Relaxed structures from a DFT study of these cases:
- a 2-atom Fe cluster on Mo(110)
- a single Fe adatom on Mo(110)
- a 3-atom Fe cluster on Mo(110)
- a 4-atom Fe cluster on Mo(110)
- a 5-atom Fe cluster on Mo(110)
- a 6-atom Fe cluster on Mo(110)

They can include metastable forms and reference structures, such as a clean host or a free molecule. Learned potentials proposed many of the starting structures, and made any amorphous part.

A slab (FeMo96, net moment 2.4 μB), relaxed in r2SCAN+rVV10 with the first 48 atoms held:
97
Lattice="10.8887 -7.6995 0 7.2591 10.266 0 0 0 25.2" pbc="T T F"
Mo 7.259 -5.133 2
Mo 9.981 -5.133 2
Mo 3.63 -2.566 2
Mo 6.352 -2.566 2
Mo 9.074 -2.566 2
Mo 11.796 -2.566 2
Mo 0 0 2
Mo 2.722 0 2
Mo 5.444 0 2
Mo 8.166 0 2
Mo 10.889 0 2
Mo 13.611 0 2
Mo 1.815 2.566 2
Mo 4.537 2.566 2
Mo 7.259 2.566 2
Mo 9.981 2.566 2
Mo 12.704 2.566 2
Mo 15.426 2.566 2
Mo 3.63 5.133 2
Mo 6.352 5.133 2
Mo 9.074 5.133 2
Mo 11.796 5.133 2
Mo 5.444 7.7 2
Mo 8.166 7.7 2
Mo 9.074 -6.416 4.223
Mo 5.444 -3.85 4.223
Mo 8.166 -3.85 4.223
Mo 10.889 -3.85 4.223
Mo 1.815 -1.283 4.223
Mo 4.537 -1.283 4.223
Mo 7.259 -1.283 4.223
Mo 9.981 -1.283 4.223
Mo 12.704 -1.283 4.223
Mo 0.907 1.283 4.223
Mo 3.63 1.283 4.223
Mo 6.352 1.283 4.223
Mo 9.074 1.283 4.223
Mo 11.796 1.283 4.223
Mo 14.518 1.283 4.223
Mo 2.722 3.85 4.223
Mo 5.444 3.85 4.223
Mo 8.166 3.85 4.223
Mo 10.889 3.85 4.223
Mo 13.611 3.85 4.223
Mo 4.537 6.416 4.223
Mo 7.259 6.416 4.223
Mo 9.981 6.416 4.223
Mo 6.352 8.983 4.223
Mo 8.152 -0.021 6.425
Mo 9.981 2.567 6.447
Mo 11.811 5.154 6.425
Mo 7.266 -5.134 6.455
Mo 9.983 -5.134 6.456
Mo 3.626 -2.56 6.456
Mo 6.352 -2.567 6.455
Mo 9.077 -2.573 6.455
Mo 11.797 -2.563 6.458
Mo 2.72 0.001 6.457
Mo 5.437 0.001 6.456
Mo 10.886 -0.005 6.457
Mo 13.601 0.007 6.464
Mo 1.816 2.568 6.454
Mo 4.539 2.568 6.458
Mo 7.255 2.562 6.456
Mo 12.707 2.57 6.457
Mo 15.423 2.564 6.458
Mo 3.631 5.135 6.46
Mo 6.362 5.126 6.464
Mo 9.076 5.138 6.456
Mo 5.443 7.697 6.46
Mo 8.165 7.697 6.458
Mo 7.258 10.264 6.455
Mo 8.169 -3.851 8.588
Mo 10.895 -3.851 8.592
Mo 4.535 -1.282 8.588
Mo 7.263 -1.278 8.566
Mo 9.989 -1.283 8.598
Mo 12.701 -1.273 8.6
Mo 0.907 1.283 8.587
Mo 3.626 1.289 8.592
Mo 6.35 1.291 8.598
Mo 9.057 1.259 8.594
Mo 14.508 1.282 8.599
Mo 13.613 3.842 8.597
Mo 16.337 3.844 8.592
Mo 2.724 3.853 8.591
Mo 5.454 3.851 8.6
Mo 10.906 3.874 8.594
Mo 4.537 6.416 8.591
Mo 7.261 6.406 8.6
Mo 9.973 6.415 8.597
Mo 12.701 6.412 8.566
Mo 6.349 8.98 8.591
Mo 9.067 8.984 8.592
Mo 11.777 1.296 8.664
Mo 8.183 3.837 8.665
Fe 9.966 2.577 10.438

A slab (FeMo96, net moment 2.1 μB), relaxed in RPBE with the first 48 atoms held:
97
Lattice="10.9981 -7.7769 0 7.3321 10.3691 0 0 0 25.4533" pbc="T T F"
Mo 7.332 -5.185 2.02
Mo 10.081 -5.185 2.02
Mo 3.667 -2.592 2.02
Mo 6.416 -2.592 2.02
Mo 9.165 -2.592 2.02
Mo 11.915 -2.592 2.02
Mo 0 0 2.02
Mo 2.749 0 2.02
Mo 5.499 0 2.02
Mo 8.248 0 2.02
Mo 10.998 0 2.02
Mo 13.748 0 2.02
Mo 1.833 2.592 2.02
Mo 4.583 2.592 2.02
Mo 7.332 2.592 2.02
Mo 10.081 2.592 2.02
Mo 12.832 2.592 2.02
Mo 15.581 2.592 2.02
Mo 3.667 5.185 2.02
Mo 6.416 5.185 2.02
Mo 9.165 5.185 2.02
Mo 11.915 5.185 2.02
Mo 5.499 7.777 2.02
Mo 8.248 7.777 2.02
Mo 9.165 -6.481 4.265
Mo 5.499 -3.889 4.265
Mo 8.248 -3.889 4.265
Mo 10.998 -3.889 4.265
Mo 1.833 -1.296 4.265
Mo 4.583 -1.296 4.265
Mo 7.332 -1.296 4.265
Mo 10.081 -1.296 4.265
Mo 12.832 -1.296 4.265
Mo 0.916 1.296 4.265
Mo 3.667 1.296 4.265
Mo 6.416 1.296 4.265
Mo 9.165 1.296 4.265
Mo 11.915 1.296 4.265
Mo 14.664 1.296 4.265
Mo 2.749 3.889 4.265
Mo 5.499 3.889 4.265
Mo 8.248 3.889 4.265
Mo 10.998 3.889 4.265
Mo 13.748 3.889 4.265
Mo 4.583 6.48 4.265
Mo 7.332 6.48 4.265
Mo 10.081 6.48 4.265
Mo 6.416 9.073 4.265
Mo 7.338 -5.185 6.52
Mo 10.083 -5.186 6.519
Mo 3.664 -2.587 6.52
Mo 6.415 -2.592 6.521
Mo 9.167 -2.597 6.52
Mo 11.915 -2.589 6.519
Mo 2.748 0.001 6.519
Mo 5.494 0 6.52
Mo 8.233 -0.022 6.487
Mo 10.994 -0.004 6.521
Mo 13.738 0.007 6.527
Mo 1.835 2.594 6.517
Mo 4.586 2.594 6.519
Mo 7.33 2.587 6.521
Mo 10.082 2.592 6.511
Mo 12.833 2.597 6.521
Mo 15.577 2.59 6.519
Mo 3.667 5.186 6.522
Mo 6.425 5.177 6.527
Mo 9.169 5.188 6.521
Mo 11.93 5.207 6.487
Mo 5.498 7.775 6.522
Mo 8.248 7.773 6.52
Mo 7.331 10.367 6.517
Mo 7.336 -1.291 8.645
Mo 12.827 6.475 8.645
Mo 8.249 -3.889 8.663
Mo 11.005 -3.89 8.663
Mo 4.582 -1.296 8.663
Mo 10.09 -1.299 8.673
Mo 12.829 -1.284 8.672
Mo 0.916 1.296 8.662
Mo 3.662 1.302 8.663
Mo 6.41 1.303 8.673
Mo 9.148 1.271 8.681
Mo 11.893 1.312 8.74
Mo 14.652 1.294 8.672
Mo 2.751 3.891 8.665
Mo 5.511 3.89 8.672
Mo 8.27 3.873 8.741
Mo 11.016 3.913 8.681
Mo 13.753 3.882 8.673
Mo 16.501 3.882 8.663
Mo 4.582 6.481 8.666
Mo 7.334 6.469 8.672
Mo 10.073 6.483 8.673
Mo 6.414 9.071 8.665
Mo 9.158 9.075 8.663
Fe 10.074 2.598 10.487

A slab (Fe2Mo96, net moment 5.4 μB), relaxed in r2SCAN+rVV10 with the first 48 atoms held:
98
Lattice="10.8887 -7.6995 0 7.2591 10.266 0 0 0 25.2" pbc="T T F"
Mo 7.259 -5.133 2
Mo 9.981 -5.133 2
Mo 3.63 -2.566 2
Mo 6.352 -2.566 2
Mo 9.074 -2.566 2
Mo 11.796 -2.566 2
Mo 0 0 2
Mo 2.722 0 2
Mo 5.444 0 2
Mo 8.166 0 2
Mo 10.889 0 2
Mo 13.611 0 2
Mo 1.815 2.566 2
Mo 4.537 2.566 2
Mo 7.259 2.566 2
Mo 9.981 2.566 2
Mo 12.704 2.566 2
Mo 15.426 2.566 2
Mo 3.63 5.133 2
Mo 6.352 5.133 2
Mo 9.074 5.133 2
Mo 11.796 5.133 2
Mo 5.444 7.7 2
Mo 8.166 7.7 2
Mo 9.074 -6.416 4.223
Mo 5.444 -3.85 4.223
Mo 8.166 -3.85 4.223
Mo 10.889 -3.85 4.223
Mo 1.815 -1.283 4.223
Mo 4.537 -1.283 4.223
Mo 7.259 -1.283 4.223
Mo 9.981 -1.283 4.223
Mo 12.704 -1.283 4.223
Mo 0.907 1.283 4.223
Mo 3.63 1.283 4.223
Mo 6.352 1.283 4.223
Mo 9.074 1.283 4.223
Mo 11.796 1.283 4.223
Mo 14.518 1.283 4.223
Mo 2.722 3.85 4.223
Mo 5.444 3.85 4.223
Mo 8.166 3.85 4.223
Mo 10.889 3.85 4.223
Mo 13.611 3.85 4.223
Mo 4.537 6.416 4.223
Mo 7.259 6.416 4.223
Mo 9.981 6.416 4.223
Mo 6.352 8.983 4.223
Mo 6.349 -2.57 6.448
Mo 9.076 -2.563 6.448
Mo 8.183 0.02 6.431
Mo 10.904 0.015 6.432
Mo 11.781 5.118 6.432
Mo 14.502 5.113 6.431
Mo 9.973 -5.133 6.459
Mo 12.696 -5.13 6.462
Mo 11.799 -2.564 6.454
Mo 14.514 -2.569 6.453
Mo 0.002 0.003 6.456
Mo 2.729 -0.003 6.462
Mo 5.452 0 6.459
Mo 13.617 0 6.454
Mo 4.535 2.564 6.456
Mo 7.256 2.57 6.455
Mo 9.98 2.572 6.456
Mo 12.705 2.561 6.456
Mo 15.428 2.563 6.455
Mo 6.35 5.134 6.452
Mo 9.068 5.133 6.454
Mo 5.446 7.699 6.452
Mo 8.171 7.702 6.453
Mo 10.886 7.697 6.454
Mo 9.089 -6.418 8.602
Mo 11.795 -6.412 8.595
Mo 8.143 -3.892 8.645
Mo 13.596 -3.854 8.594
Mo 1.829 -1.279 8.594
Mo 9.995 -1.275 8.605
Mo 12.71 -1.293 8.594
Mo 7.283 -1.24 8.645
Mo 3.631 1.278 8.595
Mo 6.336 1.285 8.602
Mo 9.068 1.285 8.578
Mo 11.793 1.271 8.572
Mo 14.527 1.282 8.586
Mo 13.616 3.848 8.578
Mo 5.44 3.85 8.587
Mo 8.158 3.851 8.586
Mo 10.892 3.862 8.572
Mo 4.536 6.409 8.583
Mo 7.26 6.423 8.583
Mo 9.975 6.426 8.594
Mo 12.691 6.408 8.605
Mo 6.356 8.982 8.587
Mo 10.867 -3.83 8.657
Mo 4.558 -1.303 8.656
Fe 9.006 -2.609 10.489
Fe 6.418 -2.519 10.49

A slab (Fe2Mo96, net moment 4.7 μB), relaxed in RPBE with the first 48 atoms held:
98
Lattice="10.9981 -7.7769 0 7.3321 10.3691 0 0 0 25.4533" pbc="T T F"
Mo 7.332 -5.185 2.02
Mo 10.081 -5.185 2.02
Mo 3.667 -2.592 2.02
Mo 6.416 -2.592 2.02
Mo 9.165 -2.592 2.02
Mo 11.915 -2.592 2.02
Mo 0 0 2.02
Mo 2.749 0 2.02
Mo 5.499 0 2.02
Mo 8.248 0 2.02
Mo 10.998 0 2.02
Mo 13.748 0 2.02
Mo 1.833 2.592 2.02
Mo 4.583 2.592 2.02
Mo 7.332 2.592 2.02
Mo 10.081 2.592 2.02
Mo 12.832 2.592 2.02
Mo 15.581 2.592 2.02
Mo 3.667 5.185 2.02
Mo 6.416 5.185 2.02
Mo 9.165 5.185 2.02
Mo 11.915 5.185 2.02
Mo 5.499 7.777 2.02
Mo 8.248 7.777 2.02
Mo 9.165 -6.481 4.265
Mo 5.499 -3.889 4.265
Mo 8.248 -3.889 4.265
Mo 10.998 -3.889 4.265
Mo 1.833 -1.296 4.265
Mo 4.583 -1.296 4.265
Mo 7.332 -1.296 4.265
Mo 10.081 -1.296 4.265
Mo 12.832 -1.296 4.265
Mo 0.916 1.296 4.265
Mo 3.667 1.296 4.265
Mo 6.416 1.296 4.265
Mo 9.165 1.296 4.265
Mo 11.915 1.296 4.265
Mo 14.664 1.296 4.265
Mo 2.749 3.889 4.265
Mo 5.499 3.889 4.265
Mo 8.248 3.889 4.265
Mo 10.998 3.889 4.265
Mo 13.748 3.889 4.265
Mo 4.583 6.48 4.265
Mo 7.332 6.48 4.265
Mo 10.081 6.48 4.265
Mo 6.416 9.073 4.265
Mo 10.073 -5.184 6.524
Mo 12.823 -5.182 6.527
Mo 6.415 -2.596 6.517
Mo 9.165 -2.589 6.517
Mo 11.914 -2.589 6.521
Mo 14.659 -2.595 6.518
Mo 0.002 0.003 6.521
Mo 2.758 -0.003 6.527
Mo 5.508 -0.001 6.524
Mo 8.268 0.02 6.494
Mo 11.013 0.015 6.496
Mo 13.754 -0.001 6.519
Mo 4.581 2.59 6.521
Mo 7.329 2.595 6.52
Mo 10.08 2.598 6.521
Mo 12.832 2.587 6.521
Mo 15.583 2.589 6.52
Mo 6.414 5.185 6.516
Mo 9.159 5.185 6.519
Mo 11.899 5.17 6.496
Mo 14.644 5.164 6.494
Mo 5.501 7.776 6.516
Mo 8.254 7.78 6.518
Mo 10.998 7.773 6.521
Mo 11.911 1.282 8.647
Mo 11.002 3.903 8.648
Mo 9.178 -6.483 8.677
Mo 11.912 -6.475 8.671
Mo 8.233 -3.936 8.733
Mo 10.979 -3.873 8.731
Mo 13.73 -3.89 8.671
Mo 1.85 -1.294 8.671
Mo 4.602 -1.312 8.731
Mo 10.086 -1.291 8.699
Mo 12.836 -1.304 8.671
Mo 7.348 -1.249 8.734
Mo 3.669 1.291 8.671
Mo 6.403 1.298 8.677
Mo 9.162 1.298 8.653
Mo 14.673 1.293 8.663
Mo 5.494 3.892 8.664
Mo 8.24 3.891 8.663
Mo 13.751 3.887 8.653
Mo 4.583 6.473 8.661
Mo 7.331 6.489 8.661
Mo 10.077 6.488 8.671
Mo 12.827 6.476 8.699
Mo 6.42 9.069 8.664
Fe 6.511 -2.562 10.559
Fe 9.069 -2.623 10.559

A slab (Fe3Mo96, net moment 8.5 μB), relaxed in r2SCAN+rVV10 with the first 48 atoms held:
99
Lattice="10.8887 -7.6995 0 7.2591 10.266 0 0 0 25.2" pbc="T T F"
Mo 7.259 -5.133 2
Mo 9.981 -5.133 2
Mo 3.63 -2.566 2
Mo 6.352 -2.566 2
Mo 9.074 -2.566 2
Mo 11.796 -2.566 2
Mo 0 0 2
Mo 2.722 0 2
Mo 5.444 0 2
Mo 8.166 0 2
Mo 10.889 0 2
Mo 13.611 0 2
Mo 1.815 2.566 2
Mo 4.537 2.566 2
Mo 7.259 2.566 2
Mo 9.981 2.566 2
Mo 12.704 2.566 2
Mo 15.426 2.566 2
Mo 3.63 5.133 2
Mo 6.352 5.133 2
Mo 9.074 5.133 2
Mo 11.796 5.133 2
Mo 5.444 7.7 2
Mo 8.166 7.7 2
Mo 9.074 -6.416 4.223
Mo 5.444 -3.85 4.223
Mo 8.166 -3.85 4.223
Mo 10.889 -3.85 4.223
Mo 1.815 -1.283 4.223
Mo 4.537 -1.283 4.223
Mo 7.259 -1.283 4.223
Mo 9.981 -1.283 4.223
Mo 12.704 -1.283 4.223
Mo 0.907 1.283 4.223
Mo 3.63 1.283 4.223
Mo 6.352 1.283 4.223
Mo 9.074 1.283 4.223
Mo 11.796 1.283 4.223
Mo 14.518 1.283 4.223
Mo 2.722 3.85 4.223
Mo 5.444 3.85 4.223
Mo 8.166 3.85 4.223
Mo 10.889 3.85 4.223
Mo 13.611 3.85 4.223
Mo 4.537 6.416 4.223
Mo 7.259 6.416 4.223
Mo 9.981 6.416 4.223
Mo 6.352 8.983 4.223
Mo 3.647 -2.547 6.427
Mo 6.365 -2.549 6.441
Mo 5.45 0.015 6.444
Mo 9.969 2.548 6.441
Mo 7.247 2.556 6.444
Mo 9.061 5.11 6.427
Mo 11.8 5.13 6.446
Mo 8.164 7.701 6.449
Mo 7.256 -5.127 6.462
Mo 9.978 -5.137 6.457
Mo 9.08 -2.568 6.457
Mo 11.798 -2.568 6.453
Mo 2.724 0.007 6.461
Mo 8.171 -0.003 6.456
Mo 10.892 -0.005 6.457
Mo 13.614 0.004 6.457
Mo 1.813 2.565 6.456
Mo 4.533 2.57 6.456
Mo 12.696 2.567 6.462
Mo 15.422 2.569 6.466
Mo 3.63 5.136 6.456
Mo 6.345 5.129 6.461
Mo 5.449 7.699 6.462
Mo 7.261 10.261 6.462
Mo 8.172 -3.862 8.6
Mo 10.892 -3.853 8.593
Mo 5.465 -3.824 8.65
Mo 13.603 -3.844 8.588
Mo 1.827 -1.278 8.644
Mo 4.541 -1.276 8.611
Mo 7.255 -1.292 8.58
Mo 9.996 -1.294 8.589
Mo 12.708 -1.285 8.593
Mo 0.906 1.279 8.597
Mo 3.621 1.28 8.597
Mo 6.348 1.286 8.57
Mo 9.081 1.29 8.58
Mo 11.809 1.282 8.6
Mo 14.515 1.292 8.599
Mo 8.161 3.843 8.61
Mo 10.872 3.822 8.65
Mo 16.324 3.85 8.599
Mo 5.444 3.859 8.597
Mo 13.591 3.864 8.648
Mo 4.541 6.419 8.598
Mo 7.258 6.403 8.643
Mo 9.963 6.429 8.579
Mo 6.36 8.977 8.601
Fe 11.725 5.184 10.531
Fe 9.207 5.298 10.557
Fe 10.777 7.52 10.556

A slab (Fe3Mo96, net moment 7.8 μB), relaxed in RPBE with the first 48 atoms held:
99
Lattice="10.9981 -7.7769 0 7.3321 10.3691 0 0 0 25.4533" pbc="T T F"
Mo 7.332 -5.185 2.02
Mo 10.081 -5.185 2.02
Mo 3.667 -2.592 2.02
Mo 6.416 -2.592 2.02
Mo 9.165 -2.592 2.02
Mo 11.915 -2.592 2.02
Mo 0 0 2.02
Mo 2.749 0 2.02
Mo 5.499 0 2.02
Mo 8.248 0 2.02
Mo 10.998 0 2.02
Mo 13.748 0 2.02
Mo 1.833 2.592 2.02
Mo 4.583 2.592 2.02
Mo 7.332 2.592 2.02
Mo 10.081 2.592 2.02
Mo 12.832 2.592 2.02
Mo 15.581 2.592 2.02
Mo 3.667 5.185 2.02
Mo 6.416 5.185 2.02
Mo 9.165 5.185 2.02
Mo 11.915 5.185 2.02
Mo 5.499 7.777 2.02
Mo 8.248 7.777 2.02
Mo 9.165 -6.481 4.265
Mo 5.499 -3.889 4.265
Mo 8.248 -3.889 4.265
Mo 10.998 -3.889 4.265
Mo 1.833 -1.296 4.265
Mo 4.583 -1.296 4.265
Mo 7.332 -1.296 4.265
Mo 10.081 -1.296 4.265
Mo 12.832 -1.296 4.265
Mo 0.916 1.296 4.265
Mo 3.667 1.296 4.265
Mo 6.416 1.296 4.265
Mo 9.165 1.296 4.265
Mo 11.915 1.296 4.265
Mo 14.664 1.296 4.265
Mo 2.749 3.889 4.265
Mo 5.499 3.889 4.265
Mo 8.248 3.889 4.265
Mo 10.998 3.889 4.265
Mo 13.748 3.889 4.265
Mo 4.583 6.48 4.265
Mo 7.332 6.48 4.265
Mo 10.081 6.48 4.265
Mo 6.416 9.073 4.265
Mo 7.327 -5.178 6.525
Mo 10.078 -5.188 6.519
Mo 3.685 -2.572 6.488
Mo 6.427 -2.573 6.504
Mo 9.169 -2.593 6.521
Mo 11.916 -2.593 6.514
Mo 2.753 0.006 6.524
Mo 5.506 0.016 6.509
Mo 8.252 -0.002 6.521
Mo 11 -0.004 6.521
Mo 13.75 0.005 6.519
Mo 1.832 2.59 6.517
Mo 4.579 2.595 6.519
Mo 7.319 2.58 6.509
Mo 10.068 2.575 6.504
Mo 12.823 2.594 6.524
Mo 15.577 2.595 6.528
Mo 3.668 5.187 6.517
Mo 6.411 5.18 6.524
Mo 9.152 5.159 6.488
Mo 11.917 5.183 6.512
Mo 5.505 7.776 6.524
Mo 8.247 7.778 6.513
Mo 7.335 10.364 6.524
Mo 6.411 1.299 8.647
Mo 5.522 -3.865 8.737
Mo 8.253 -3.899 8.674
Mo 11.001 -3.893 8.665
Mo 13.738 -3.882 8.659
Mo 1.848 -1.289 8.72
Mo 4.584 -1.293 8.697
Mo 7.326 -1.304 8.656
Mo 10.097 -1.307 8.662
Mo 12.837 -1.298 8.665
Mo 0.915 1.291 8.669
Mo 3.657 1.293 8.671
Mo 9.171 1.304 8.656
Mo 11.926 1.295 8.674
Mo 14.66 1.306 8.672
Mo 5.499 3.898 8.671
Mo 8.246 3.886 8.697
Mo 10.984 3.859 8.737
Mo 13.729 3.901 8.718
Mo 16.487 3.889 8.672
Mo 4.587 6.484 8.669
Mo 7.331 6.464 8.72
Mo 10.058 6.497 8.662
Mo 6.427 9.065 8.672
Fe 11.842 5.235 10.615
Fe 9.319 5.343 10.633
Fe 10.899 7.58 10.634

A slab (Fe4Mo96, net moment 11.3 μB), relaxed in r2SCAN+rVV10 with the first 48 atoms held:
100
Lattice="10.8887 -7.6995 0 7.2591 10.266 0 0 0 25.2" pbc="T T F"
Mo 7.259 -5.133 2
Mo 9.981 -5.133 2
Mo 3.63 -2.566 2
Mo 6.352 -2.566 2
Mo 9.074 -2.566 2
Mo 11.796 -2.566 2
Mo 0 0 2
Mo 2.722 0 2
Mo 5.444 0 2
Mo 8.166 0 2
Mo 10.889 0 2
Mo 13.611 0 2
Mo 1.815 2.566 2
Mo 4.537 2.566 2
Mo 7.259 2.566 2
Mo 9.981 2.566 2
Mo 12.704 2.566 2
Mo 15.426 2.566 2
Mo 3.63 5.133 2
Mo 6.352 5.133 2
Mo 9.074 5.133 2
Mo 11.796 5.133 2
Mo 5.444 7.7 2
Mo 8.166 7.7 2
Mo 9.074 -6.416 4.223
Mo 5.444 -3.85 4.223
Mo 8.166 -3.85 4.223
Mo 10.889 -3.85 4.223
Mo 1.815 -1.283 4.223
Mo 4.537 -1.283 4.223
Mo 7.259 -1.283 4.223
Mo 9.981 -1.283 4.223
Mo 12.704 -1.283 4.223
Mo 0.907 1.283 4.223
Mo 3.63 1.283 4.223
Mo 6.352 1.283 4.223
Mo 9.074 1.283 4.223
Mo 11.796 1.283 4.223
Mo 14.518 1.283 4.223
Mo 2.722 3.85 4.223
Mo 5.444 3.85 4.223
Mo 8.166 3.85 4.223
Mo 10.889 3.85 4.223
Mo 13.611 3.85 4.223
Mo 4.537 6.416 4.223
Mo 7.259 6.416 4.223
Mo 9.981 6.416 4.223
Mo 6.352 8.983 4.223
Mo 14.516 -2.565 6.447
Mo 2.713 -0.013 6.443
Mo 5.434 -0.015 6.444
Mo 4.522 2.545 6.433
Mo 1.804 2.552 6.444
Mo 7.261 2.565 6.447
Mo 9.085 5.148 6.444
Mo 6.367 5.154 6.433
Mo 5.455 7.715 6.444
Mo 8.176 7.713 6.443
Mo 10.884 -7.696 6.457
Mo 7.259 -5.133 6.452
Mo 9.976 -5.13 6.455
Mo 3.635 -2.57 6.456
Mo 6.356 -2.57 6.455
Mo 9.078 -2.561 6.456
Mo 11.799 -2.571 6.465
Mo 8.162 0.001 6.465
Mo 10.889 0 6.466
Mo 13.616 -0.001 6.465
Mo 9.979 2.571 6.465
Mo 12.7 2.561 6.456
Mo 15.421 2.57 6.455
Mo 11.801 5.13 6.455
Mo 9.059 -6.406 8.588
Mo 11.795 -6.406 8.583
Mo 5.459 -3.86 8.588
Mo 8.167 -3.849 8.593
Mo 10.885 -3.841 8.601
Mo 1.815 -1.283 8.571
Mo 4.546 -1.281 8.583
Mo 7.268 -1.284 8.601
Mo 9.988 -1.274 8.602
Mo 12.717 -1.293 8.637
Mo 3.622 1.273 8.607
Mo 9.06 1.293 8.637
Mo 11.789 1.274 8.602
Mo 14.509 1.284 8.601
Mo 17.231 1.282 8.583
Mo 5.444 3.849 8.575
Mo 10.892 3.841 8.601
Mo 13.61 3.848 8.593
Mo 7.267 6.427 8.607
Mo 9.982 6.407 8.583
Mo 6.331 1.257 8.662
Mo 2.704 3.822 8.662
Mo 8.184 3.878 8.663
Mo 4.558 6.443 8.663
Fe 7.145 2.647 10.562
Fe 4.648 2.719 10.569
Fe 6.244 4.977 10.57
Fe 3.745 5.052 10.562

A slab (Fe4Mo96, net moment 10.1 μB), relaxed in RPBE with the first 48 atoms held:
100
Lattice="10.9981 -7.7769 0 7.3321 10.3691 0 0 0 25.4533" pbc="T T F"
Mo 7.332 -5.185 2.02
Mo 10.081 -5.185 2.02
Mo 3.667 -2.592 2.02
Mo 6.416 -2.592 2.02
Mo 9.165 -2.592 2.02
Mo 11.915 -2.592 2.02
Mo 0 0 2.02
Mo 2.749 0 2.02
Mo 5.499 0 2.02
Mo 8.248 0 2.02
Mo 10.998 0 2.02
Mo 13.748 0 2.02
Mo 1.833 2.592 2.02
Mo 4.583 2.592 2.02
Mo 7.332 2.592 2.02
Mo 10.081 2.592 2.02
Mo 12.832 2.592 2.02
Mo 15.581 2.592 2.02
Mo 3.667 5.185 2.02
Mo 6.416 5.185 2.02
Mo 9.165 5.185 2.02
Mo 11.915 5.185 2.02
Mo 5.499 7.777 2.02
Mo 8.248 7.777 2.02
Mo 9.165 -6.481 4.265
Mo 5.499 -3.889 4.265
Mo 8.248 -3.889 4.265
Mo 10.998 -3.889 4.265
Mo 1.833 -1.296 4.265
Mo 4.583 -1.296 4.265
Mo 7.332 -1.296 4.265
Mo 10.081 -1.296 4.265
Mo 12.832 -1.296 4.265
Mo 0.916 1.296 4.265
Mo 3.667 1.296 4.265
Mo 6.416 1.296 4.265
Mo 9.165 1.296 4.265
Mo 11.915 1.296 4.265
Mo 14.664 1.296 4.265
Mo 2.749 3.889 4.265
Mo 5.499 3.889 4.265
Mo 8.248 3.889 4.265
Mo 10.998 3.889 4.265
Mo 13.748 3.889 4.265
Mo 4.583 6.48 4.265
Mo 7.332 6.48 4.265
Mo 10.081 6.48 4.265
Mo 6.416 9.073 4.265
Mo 10.992 -7.773 6.52
Mo 7.332 -5.185 6.512
Mo 10.078 -5.183 6.518
Mo 3.672 -2.596 6.52
Mo 6.419 -2.595 6.518
Mo 9.169 -2.587 6.517
Mo 11.919 -2.598 6.528
Mo 2.739 -0.015 6.508
Mo 5.488 -0.016 6.504
Mo 8.242 0.003 6.528
Mo 10.998 0 6.532
Mo 13.755 -0.003 6.528
Mo 1.822 2.576 6.504
Mo 4.566 2.569 6.496
Mo 7.333 2.592 6.517
Mo 10.077 2.598 6.528
Mo 12.827 2.587 6.518
Mo 15.577 2.595 6.518
Mo 3.665 5.185 6.517
Mo 6.432 5.208 6.496
Mo 9.176 5.201 6.503
Mo 11.918 5.182 6.518
Mo 5.51 7.793 6.504
Mo 8.259 7.792 6.508
Mo 1.833 -1.296 8.64
Mo 9.151 -6.471 8.661
Mo 11.912 -6.467 8.658
Mo 5.513 -3.898 8.661
Mo 8.251 -3.886 8.664
Mo 10.995 -3.88 8.674
Mo 13.726 -3.913 8.749
Mo 4.596 -1.294 8.658
Mo 7.341 -1.296 8.674
Mo 10.088 -1.287 8.675
Mo 12.847 -1.308 8.716
Mo 15.596 -1.268 8.749
Mo 3.659 1.287 8.689
Mo 6.399 1.268 8.749
Mo 9.149 1.308 8.716
Mo 11.908 1.287 8.675
Mo 14.655 1.296 8.674
Mo 17.4 1.294 8.658
Mo 5.499 3.888 8.666
Mo 8.27 3.913 8.749
Mo 11.001 3.88 8.674
Mo 13.745 3.885 8.664
Mo 7.339 6.49 8.689
Mo 10.084 6.467 8.657
Fe 4.675 2.725 10.64
Fe 7.202 2.685 10.632
Fe 3.794 5.093 10.631
Fe 6.32 5.052 10.64
